First-principles data

(001) cubic SnS2 surface (space group No. 227), t_film = 10.4 Å
functional: revTPSS
remark: doubtful: it includes the strain energy of another functional's geometry
surface energy: 0.34 J/m²

clinocervantite (SbO2), (001) face, t_film = 9.1 Å
functional: DFT (LDA)
remark: doubtful: it includes the strain energy of another functional's geometry
surface energy: 1.51 J/m²

ZrTiNbN3 (space group Imm2)
functional: DFT-PBEsol
volume: 10.6 Å³ per atom

monoclinic Sn2BiSb3Te8 (space group No. 6), sheet, 2-layer
functional: DFT (LDA)
electron affinity: 4.54 eV

4H-SiC (space group P63mc), (10-10) surface, 5.4 Å film, hydrogen-capped
functional: DFT-PBEsol
remark: doubtful: it includes the strain energy of another functional's geometry
surface energy relative to the bulk and H2 molecules: -0.021 J/m²

orthorhombic WB
functional: PET-MAD-S 1.6 (machine-learned potential)
formation energy: -0.40 eV per atom
lab value: WB (α, tetragonal Bg α-MoB-type, I41/amd): formation enthalpy -63 kJ/mol (298 K)

Hf3CN2 (space group P-3m1)
functional: PET-OMat-S (machine-learned potential)
remark: without LO-TO splitting
highest zone-center phonon: 605 cm⁻¹

BN, sheet
functional: DFT-PBEsol
electron affinity: 1.24 eV

FeN, (110) film, ca. 9 Å thick, outermost iron exchanged for manganese
functional: DFT-PBE
work function: 5.16 eV

tetragonal SnPbSi2Ge4 (space group No. 82)
functional: LAK
volume: 26.6 Å³ per atom

(010) orthorhombic MgSiAs2 surface (space group No. 33), t_film = 12.6 Å
functional: DFT-PBE
electron affinity: 3.96 eV

rhombohedral GeSi3C3Sn (space group No. 160)
functional: DFT-r2SCAN
remark: doubtful: it includes the strain energy of another functional's geometry
formation energy: 0.29 eV per atom

inverse perovskite LiSrH3 (space group No. 221), point defect V(Li) (q = 0), 40-site supercell
functional: WC
computed widest gap near the Fermi level: 1.600 eV
computed gap between filled and empty levels: 0.000 eV

orthorhombic TiSi (space group No. 65), point defect Zr(Ti), substitution level 1/16
functional: DFT-r2SCAN
density of states within about 0.4 eV of the Fermi level: 0.562 states/eV per atom

(110) chalcopyrite ZnSnSb2 surface, t_film = 6.7 Å
functional: HSE03
electron affinity: 4.69 eV

GaF3 (space group R-3c), neutral F interstitial, 32-atom cell
functional: DFT-PBE
net spin moment of the cell: 1 μB
largest spin moment on one atom: 0.632 μB

NbSiC2 (space group P3m1), Mo substituting for Nb (site 2 of 2), 1 in 8
functional: DFT-PBE
substitution energy: 0.70 eV

hexagonal InAl3C3 (space group No. 187), point defect N(C) (5-fold site), x_N = 8.33%
functional: optB88-vdW
density of states within about 0.4 eV of the Fermi level: 0.208 states/eV per atom

(010) alpha-PbO2-type TiO2 surface, t_film = 5.6 Å
functional: DFT-r2SCAN
mean distance to the nearest neighbour: 1.835 Å
distance between the film's outermost nuclei: 4.329 Å
shortest distance between two atoms: 1.808 Å

monoclinic TeSeO6 (space group No. 14)
functional: DFT-PBE
remark: doubtful
hole mass (harmonic mean over directions): 1.851 m_e

CdSe, (10-10) film, ca. 11 Å thick, outermost selenium exchanged for tellurium
functional: DFT-PBEsol
electron affinity: 4.35 eV

(110) bcc K surface, t_film = 18.7 Å
functional: DFT-r2SCAN
density of states within about 0.2 eV of the Fermi level: 0.827 states/eV per atom

(110) zincblende CuCl surface (space group No. 216), t_film = 5.6 Å
functional: DFT-PBEsol
ionization energy: 5.35 eV

rhombohedral ordered In0.5Ga0.5N (space group No. 166)
functional: MACE-MPA-0 (machine-learned potential)
volume: 11.3 Å³ per atom

monoclinic NbMo3S3Se2Te3 (space group No. 6)
functional: rev-vdW-DF2
volume: 22.3 Å³ per atom

Co2GeSi (space group P21), (001) surface, 9.0 Å film
functional: AM05
work function: 4.34 eV

(001) tetragonal Li2AgSn2 surface (space group No. 141), t_film = 5.0 Å
functional: PBE+D3
surface energy: 1.09 J/m²

monoclinic Hf3Zr3SiC2N3 (space group No. 8)
functional: PET-OMAD-S (machine-learned potential)
remark: without LO-TO splitting
highest zone-center phonon: 577 cm⁻¹

(010) monoclinic MnSbS2Br surface (space group No. 12), t_film = 7.6 Å
functional: DFT-PBE
electron affinity: 4.36 eV

(001) monoclinic CoCu surface (space group No. 10), t_film = 18.2 Å
functional: PET-OMat-S (machine-learned potential)
surface energy: 1.75 J/m²

tetragonal FePt2Ni (space group No. 123)
functional: DFT-PBE
magnetic moment: 1.07 μB per atom

NaHg (space group Cmcm), (001) surface, 8.0 Å film
functional: DFT (LDA)
remark: doubtful: it includes the strain energy of another functional's geometry
surface energy: 0.39 J/m²